r2SCAN run on Ni2IrB (Cmcm, orthorhombic) finished: unscreened plasma energy of free electrons = 3.97 eV, least unscreened plasma energy over polarisations = 3.65 eV, lowest plasmon = 23.06 eV, plasmonic quality −ε1/ε2 at 633 nm = 0.40, sunlight absorbed by an opaque piece = 34 %, daylight through a 10 nm film = 22 %
r2SCAN run on Heusler MgPd2In finished: unscreened plasma energy of free electrons = 8.02 eV, lowest plasmon = 12.30 eV, plasmonic quality −ε1/ε2 at 633 nm = 2.3, sunlight absorbed by an opaque piece = 24 %, daylight through a 10 nm film = 61 %, mean interband ε2 from 800 to 2500 nm = 2.3
r2SCAN run on TiMo (Cmmm, orthorhombic) finished: unscreened plasma energy of free electrons = 6.99 eV, least unscreened plasma energy over polarisations = 6.81 eV, lowest plasmon = 10.73 eV, plasmonic quality −ε1/ε2 at 633 nm = 0.24, sunlight absorbed by an opaque piece = 33 %, daylight through a 10 nm film = 18 %
r2SCAN run on LaRu2GeC (Cmcm, orthorhombic) finished: unscreened plasma energy of free electrons = 3.33 eV, least unscreened plasma energy over polarisations = 2.62 eV, lowest plasmon = 9.37 eV, sunlight absorbed by an opaque piece = 47 %, daylight through a 10 nm film = 28 %, width of hyperbolic range = 0.00 eV
r2SCAN+rVV10 run on Sn3Bi (P4/mmm, tetragonal) finished: unscreened plasma energy of free electrons = 9.34 eV, least unscreened plasma energy over polarisations = 8.76 eV, lowest plasmon = 13.90 eV, plasmonic quality −ε1/ε2 at 633 nm = 3.7, sunlight absorbed by an opaque piece = 8 %, daylight through a 10 nm film = 19 %
r2SCAN run on MgAuIn (F-43m, cubic) finished: unscreened plasma energy of free electrons = 7.63 eV, lowest plasmon = 2.78 eV, width of clear window above plasmon = 0.00 eV, plasmonic quality −ε1/ε2 at 633 nm = 3.1, sunlight absorbed by an opaque piece = 21 %, daylight through a 10 nm film = 53 %
r2SCAN run on LaPdSiN (P4/nmm, tetragonal) finished: unscreened plasma energy of free electrons = 3.97 eV, least unscreened plasma energy over polarisations = 3.53 eV, lowest plasmon = 12.03 eV, sunlight absorbed by an opaque piece = 57 %, daylight through a 10 nm film = 53 %, width of hyperbolic range = 0.00 eV
r2SCAN+rVV10 run on Sr6Bi3O2 (I4/mmm) finished: unscreened plasma energy of free electrons = 1.95 eV, least unscreened plasma energy over polarisations = 1.19 eV, lowest plasmon = 1.22 eV, width of clear window above plasmon = 0.96 eV, sunlight absorbed by an opaque piece = 74 %, daylight through a 10 nm film = 77 %
r2SCAN run on ordered Au2In0.5Ga0.5Bi (P2/m, monoclinic) finished: unscreened plasma energy of free electrons = 7.82 eV, least unscreened plasma energy over polarisations = 7.31 eV, lowest plasmon = 9.49 eV, plasmonic quality −ε1/ε2 at 633 nm = 1.5, sunlight absorbed by an opaque piece = 18 %, daylight through a 10 nm film = 22 %
r2SCAN+rVV10 run on La4C2S (R-3m, rhombohedral) finished: unscreened plasma energy of free electrons = 2.71 eV, least unscreened plasma energy over polarisations = 1.43 eV, lowest plasmon = 11.23 eV, sunlight absorbed by an opaque piece = 60 %, daylight through a 10 nm film = 34 %, width of hyperbolic range = 0.00 eV
r2SCAN run on Mg2TiCo5B2 (P4/mbm, tetragonal) finished: unscreened plasma energy of free electrons = 3.10 eV, least unscreened plasma energy over polarisations = 2.51 eV, lowest plasmon = 16.77 eV, sunlight absorbed by an opaque piece = 46 %, daylight through a 10 nm film = 22 %, width of hyperbolic range = 0.00 eV
r2SCAN run on HfZrSi (P-62m, hexagonal) finished: unscreened plasma energy of free electrons = 2.89 eV, least unscreened plasma energy over polarisations = 1.91 eV, lowest plasmon = 17.60 eV, plasmonic quality −ε1/ε2 at 633 nm = 0.03, sunlight absorbed by an opaque piece = 46 %, daylight through a 10 nm film = 21 %
r2SCAN+rVV10 run on Sn2Sb (I4/mmm, tetragonal) finished: unscreened plasma energy of free electrons = 8.58 eV, least unscreened plasma energy over polarisations = 7.27 eV, lowest plasmon = 14.16 eV, plasmonic quality −ε1/ε2 at 633 nm = 0.75, sunlight absorbed by an opaque piece = 17 %, daylight through a 10 nm film = 8 %
r2SCAN run on TmNi2Si2 (I4/mmm, tetragonal) finished: unscreened plasma energy of free electrons = 5.17 eV, least unscreened plasma energy over polarisations = 4.65 eV, lowest plasmon = 17.30 eV, plasmonic quality −ε1/ε2 at 633 nm = 0.22, sunlight absorbed by an opaque piece = 41 %, daylight through a 10 nm film = 42 %
r2SCAN run on Ti2VMo5 (I4/mmm, tetragonal) finished: unscreened plasma energy of free electrons = 7.46 eV, least unscreened plasma energy over polarisations = 7.40 eV, lowest plasmon = 11.16 eV, plasmonic quality −ε1/ε2 at 633 nm = 0.12, sunlight absorbed by an opaque piece = 32 %, daylight through a 10 nm film = 15 %
r2SCAN+rVV10 run on Rb2SbBr6 (Fm-3m, cubic) finished: unscreened plasma energy of free electrons = 1.55 eV, lowest plasmon = 0.74 eV, interband onset = 2.04 eV, width of clear window above plasmon = 1.30 eV, sunlight absorbed by an opaque piece = 87 %, daylight through a 10 nm film = 90 %
r2SCAN run on TiMnFeSi (F-43m, cubic) finished: unscreened plasma energy of free electrons = 2.83 eV, lowest plasmon = 21.41 eV, sunlight absorbed by an opaque piece = 49 %, daylight through a 10 nm film = 14 %, mean interband ε2 from 800 to 2500 nm = 10
r2SCAN run on Y4CuPSe2 (P2/m) finished: unscreened plasma energy of free electrons = 2.63 eV, least unscreened plasma energy over polarisations = 2.20 eV, lowest plasmon = 15.85 eV, sunlight absorbed by an opaque piece = 57 %, daylight through a 10 nm film = 59 %, width of hyperbolic range = 0.00 eV
r2SCAN run on Li3Au5 (Cmmm) finished: unscreened plasma energy of free electrons = 6.12 eV, least unscreened plasma energy over polarisations = 5.57 eV, plasmonic quality −ε1/ε2 at 633 nm = 1.7, sunlight absorbed by an opaque piece = 24 %, daylight through a 10 nm film = 38 %, width of hyperbolic range = 0.00 eV
r2SCAN run on CoNi2 (Immm) finished: unscreened plasma energy of free electrons = 6.84 eV, least unscreened plasma energy over polarisations = 6.42 eV, lowest plasmon = 11.80 eV, plasmonic quality −ε1/ε2 at 633 nm = 0.45, sunlight absorbed by an opaque piece = 28 %, daylight through a 10 nm film = 18 %
r2SCAN run on NbV3W2 (Cmmm) finished: unscreened plasma energy of free electrons = 6.53 eV, least unscreened plasma energy over polarisations = 6.17 eV, lowest plasmon = 11.41 eV, sunlight absorbed by an opaque piece = 35 %, daylight through a 10 nm film = 17 %, width of hyperbolic range = 0.00 eV
r2SCAN run on Rh2Ga5 (C2/c) finished: unscreened plasma energy of free electrons = 3.08 eV, least unscreened plasma energy over polarisations = 2.45 eV, lowest plasmon = 15.93 eV, sunlight absorbed by an opaque piece = 44 %, daylight through a 10 nm film = 20 %, width of hyperbolic range = 0.00 eV
r2SCAN run on YPtGa3 (I4mm) finished: unscreened plasma energy of free electrons = 5.22 eV, least unscreened plasma energy over polarisations = 5.03 eV, lowest plasmon = 14.54 eV, plasmonic quality −ε1/ε2 at 633 nm = 0.20, sunlight absorbed by an opaque piece = 38 %, daylight through a 10 nm film = 22 %
r2SCAN run on VNi6Ge (P4/mmm, tetragonal) finished: unscreened plasma energy of free electrons = 2.52 eV, least unscreened plasma energy over polarisations = 2.36 eV, lowest plasmon = 16.42 eV, plasmonic quality −ε1/ε2 at 633 nm = 0.30, sunlight absorbed by an opaque piece = 33 %, daylight through a 10 nm film = 14 %
r2SCAN+rVV10 run on Ho6FeBi2 (P-62m) finished: unscreened plasma energy of free electrons = 1.89 eV, least unscreened plasma energy over polarisations = 1.77 eV, lowest plasmon = 14.07 eV, sunlight absorbed by an opaque piece = 51 %, daylight through a 10 nm film = 34 %, width of hyperbolic range = 0.00 eV
r2SCAN run on Sr3Pd2Cu3 (Cmcm, orthorhombic) finished: unscreened plasma energy of free electrons = 3.25 eV, least unscreened plasma energy over polarisations = 2.84 eV, lowest plasmon = 7.43 eV, plasmonic quality −ε1/ε2 at 633 nm = 0.21, sunlight absorbed by an opaque piece = 46 %, daylight through a 10 nm film = 39 %
r2SCAN run on LaPd4Ag2 (I4/mmm, tetragonal) finished: unscreened plasma energy of free electrons = 3.88 eV, lowest plasmon = 8.74 eV, sunlight absorbed by an opaque piece = 43 %, daylight through a 10 nm film = 28 %, width of hyperbolic range = 0.00 eV, mean interband ε2 from 800 to 2500 nm = 34
r2SCAN run on ScCrRh2 (P4/mmm, tetragonal) finished: unscreened plasma energy of free electrons = 3.86 eV, least unscreened plasma energy over polarisations = 3.48 eV, lowest plasmon = 10.19 eV, plasmonic quality −ε1/ε2 at 633 nm = 0.13, sunlight absorbed by an opaque piece = 39 %, daylight through a 10 nm film = 22 %
r2SCAN run on TaFe4Ru (F-43m, cubic) finished: unscreened plasma energy of free electrons = 3.42 eV, lowest plasmon = 9.83 eV, sunlight absorbed by an opaque piece = 40 %, daylight through a 10 nm film = 14 %, mean interband ε2 from 800 to 2500 nm = 45
r2SCAN run on Ti4IrS8 (C2/m, monoclinic) finished: unscreened plasma energy of free electrons = 2.22 eV, least unscreened plasma energy over polarisations = 1.83 eV, lowest plasmon = 7.96 eV, sunlight absorbed by an opaque piece = 59 %, daylight through a 10 nm film = 42 %, width of hyperbolic range = 0.00 eV
r2SCAN run on SrRh2Ga3 (Cmcm, orthorhombic) finished: unscreened plasma energy of free electrons = 3.64 eV, least unscreened plasma energy over polarisations = 3.25 eV, lowest plasmon = 13.80 eV, plasmonic quality −ε1/ε2 at 633 nm = 0.52, sunlight absorbed by an opaque piece = 41 %, daylight through a 10 nm film = 37 %
r2SCAN run on Sc3IrZn3Ge2 (P-62m, hexagonal) finished: unscreened plasma energy of free electrons = 3.12 eV, lowest plasmon = 15.34 eV, sunlight absorbed by an opaque piece = 48 %, daylight through a 10 nm film = 30 %, width of hyperbolic range = 0.00 eV, mean interband ε2 from 800 to 2500 nm = 30